Simulation summary

Q: What does WC give for trigonal Ni₂Pt in P3̄m1, trigonal?
A: The formation enthalpy is 0.01 eV per atom.